Calculated properties

crystal; space group; system; method; result
Sc2GaAlN4; Cm; -1.5% (001) biaxial strain; PBE; mean atomic volume 10.3 Å3/atom
Ac2ZnSn; Fm-3m; -; r2SCAN; minimum optical phonon frequency ω_min at the Γ point (imaginary modes negative) 80.92 cm^-1